Relaxed structures from a DFT study of the reaction SiH3Cl* → SiH2Cl* + H* on Si-terminated Mo3Si(110) precovered with 8.9 Cl per nm²

They can include metastable forms and reference structures, such as a clean host or a free molecule. Learned potentials proposed many of the starting structures, and made any amorphous part.

A slab (Cl12Mo48Si24), relaxed in rev-vdW-DF2 with the first 32 atoms held:
84
Lattice="11.9807 0 0 -3.9936 11.2955 0 0 0 25" pbc="T T F"
Si 5.99 0 6
Si 9.984 1.412 6
Si 1.997 2.824 6
Si 5.99 4.236 6
Si -1.997 5.648 6
Si 1.997 7.06 6
Si 5.99 8.472 6
Si -1.997 9.884 6
Mo 0.499 0.706 6.865
Mo 3.494 0.706 6.865
Mo -0.499 3.53 6.865
Mo 8.486 3.53 6.865
Mo 4.493 6.354 6.865
Mo 7.488 6.354 6.865
Mo 0.499 9.178 6.865
Mo 3.494 9.178 6.865
Mo 7.987 0.706 7.729
Mo 5.99 2.118 7.729
Mo 3.994 3.53 7.729
Mo 1.997 4.942 7.729
Mo 0 6.354 7.729
Mo -1.997 7.766 7.729
Mo 7.987 9.178 7.729
Mo 5.99 10.589 7.729
Mo 1.498 2.118 8.594
Mo 10.483 2.118 8.594
Mo 6.489 4.942 8.594
Mo 9.485 4.942 8.594
Mo 2.496 7.766 8.594
Mo 5.491 7.766 8.594
Mo -1.498 10.589 8.594
Mo 1.498 10.589 8.594
Si 3.984 1.435 9.438
Si 7.976 2.805 9.427
Si 0.019 4.246 9.416
Si 3.976 5.649 9.413
Si 0.011 8.464 9.421
Si 4.024 9.856 9.416
Si 7.962 11.27 9.419
Si 7.983 7.071 9.473
Mo 9.434 0.61 10.326
Mo 6.513 0.759 10.31
Mo 5.456 3.475 10.324
Mo -1.444 6.441 10.333
Mo 2.546 3.635 10.37
Mo 1.442 6.255 10.399
Mo -2.55 9.111 10.354
Mo 6.576 9.225 10.463
Mo 1.994 0.67 11.075
Mo 0.005 2.104 11.114
Mo 9.987 3.506 11.064
Mo 7.96 4.928 11.115
Mo 5.98 6.312 11.124
Mo 3.965 7.731 11.102
Mo 1.98 9.197 11.099
Mo 0.006 10.585 11.106
Mo 4.474 2.013 12.036
Mo 7.52 2.196 12.02
Mo 4.259 10.437 12.008
Mo -0.463 7.922 12.073
Mo 0.35 4.659 12.178
Mo 3.689 5.189 12.17
Mo 8.516 7.671 12.175
Mo 7.678 10.85 12.175
Si 9.976 1.442 12.643
Si 2.003 2.74 12.647
Si 9.958 5.501 12.587
Si 2.012 7.16 12.724
Si 5.783 8.469 12.744
Si 6.06 4.183 12.842
Si -1.913 10 12.814
Si 5.973 0.069 12.86
Cl -1.864 7.005 14.185
Cl 7.04 7.675 14.309
Cl 4.575 9.627 14.339
Cl 8.96 2.004 14.422
Cl 3.106 2.143 14.373
Cl 0.303 4.553 14.538
Cl 3.614 5.343 14.493
Cl 7.529 11.031 14.517
Cl 1.504 7.761 14.661
Cl 6.602 4.339 14.877
Cl -1.415 10.067 14.855
Cl 1.794 11.253 14.949
